Simulation summary

## non-crystalline InGaZnO$_4$ formed by cooling at 270 kelvin per picosecond, O atom (bonded to 3 In; to 3 In and 1 Zn without the defect; 3.86 Å from the defect) at interstitial H (charge -1; as a hydroxyl; nearest metals Zn at 2.2 Å, Zn at 2.3 Å, In at 2.5 Å, In at 2.6 Å and In at 2.7 Å)
DFT (r2SCAN) results
remark: such values missed their lab check; a learned potential made the glass; metals trap two of the electrons, and in HSE06 such forms are almost never as stable as charge +1; includes a lasting rearrangement of the glass
quadrupole coupling C_Q of ¹⁷O: 5.50 MHz
field-gradient asymmetry η: 0.28

## amorphous In-Ga-Zn oxide (In:Ga:Zn = 2:3:1), O atom (bonded to 2 Ga and 1 Zn; 3.95 Å from the defect) at interstitial H (charge -1; as H on metal; nearest metals Ga at 1.6 Å, Zn at 1.7 Å, Ga at 2.5 Å, Ga at 3.0 Å and In at 3.0 Å)
HSE06 on r2SCAN geometries results
remark: such values missed their lab check; a learned potential made the glass; usually not the lowest form at this charge; includes a lasting rearrangement of the glass
quadrupole coupling C_Q of ¹⁷O: 5.73 MHz

## amorphous In-Ga-Zn-O (In:Ga:Zn = 3:1:2), O atom (bonded to 2 In and 2 Zn; 3.07 Å from the defect) at an O vacancy holding two H (charge 0; as two H on metals; the missing O was bonded to 1 In, 1 Ga and 2 Zn; nearest metals Zn at 1.9 Å, Ga at 1.9 Å, Zn at 2.2 Å, In at 2.8 Å and Ga at 3.4 Å)
HSE06 on r2SCAN geometries results
remark: such values missed their lab check; a learned potential made the glass
quadrupole coupling C_Q of ¹⁷O: -1.69 MHz

## amorphous In-Ga-Zn-O (In:Ga:Zn = 10:1:1), O atom (bonded to 4 In; 2.67 Å from the defect) at an O vacancy holding one H (charge +1; as H on metal; the missing O was bonded to 4 In; nearest metals In at 2.2 Å, In at 2.2 Å, In at 2.3 Å, In at 2.3 Å and In at 3.4 Å)
DFT (r2SCAN) results
remark: such values missed their lab check; a learned potential made the glass
quadrupole coupling C_Q of ¹⁷O: -1.57 MHz
field-gradient asymmetry η: 0.68

## amorphous In2O3, O atom (bonded to 4 In; 3.37 Å from the defect) at an O vacancy (charge +2; the missing O was bonded to 3 In; nearest metals In at 2.2 Å, In at 2.4 Å, In at 2.6 Å, In at 3.2 Å and In at 3.6 Å)
HSE06 on r2SCAN geometries results
remark: such values missed their lab check; a learned potential made the glass
quadrupole coupling C_Q of ¹⁷O: -1.73 MHz

## amorphous In-Ga-Zn-O (In:Ga:Zn = 1:3:2), O atom (bonded to 2 Ga and 1 Zn; 2.88 Å from the defect) at an O vacancy holding one H (charge -1; as H on metal; the missing O was bonded to 2 In and 1 Ga; nearest metals Ga at 1.8 Å, In at 1.8 Å, In at 2.0 Å, Ga at 3.2 Å and Ga at 3.2 Å)
LAK on r2SCAN geometries results
remark: such values missed their lab check; a learned potential made the glass; it may ionize in a larger cell; metals trap two of the electrons, and in HSE06 such forms are almost never as stable as charge +1
quadrupole coupling C_Q of ¹⁷O: -4.16 MHz

## amorphous In-Zn mixed oxide with a molar In-to-Zn ratio of 1:1, O atom (bonded to 1 In and 3 Zn at 1.90 to 2.27 Å), defect-free, melt-quenched sample 1
DFT (r2SCAN) results
remark: such values missed their lab check; a learned potential made the glass
quadrupole coupling C_Q of ¹⁷O: 3.61 MHz
field-gradient asymmetry η: 0.27

## amorphous In-Ga-Zn-O (In:Ga:Zn = 1:3:6), O atom (bonded to 4 Zn; 3.15 Å from the defect) at an O vacancy (charge +2; the missing O was bonded to 1 Ga and 3 Zn; nearest metals Zn at 1.9 Å, Zn at 2.4 Å, Ga at 2.8 Å, Zn at 3.0 Å and Zn at 3.1 Å)
LAK on r2SCAN geometries results
remark: such values missed their lab check; a learned potential made the glass
quadrupole coupling C_Q of ¹⁷O: 3.27 MHz

## amorphous In-Ga-Zn oxide (In:Ga:Zn = 1:1:2), O atom (bonded to 1 In, 1 Ga and 1 Zn at 1.82 to 2.16 Å), defect-free, quenched sample 1
DFT (r2SCAN) results
remark: such values missed their lab check; a learned potential made the glass; the sign means little, as η is near 1
quadrupole coupling C_Q of ¹⁷O: -4.53 MHz
field-gradient asymmetry η: 0.98

## amorphous Ga-Zn oxide (Ga:Zn = 1:1), O atom (bonded to 1 Ga and 3 Zn; to 1 Ga and 2 Zn without the defect; 3.38 Å from the defect) at an O vacancy (charge 0; the missing O was bonded to 1 Ga and 3 Zn; nearest metals Ga at 1.6 Å, Zn at 1.8 Å, Zn at 2.5 Å, Zn at 2.7 Å and Ga at 3.6 Å)
DFT (r2SCAN) results
remark: such values missed their lab check; a learned potential made the glass
quadrupole coupling C_Q of ¹⁷O: 2.69 MHz
field-gradient asymmetry η: 0.34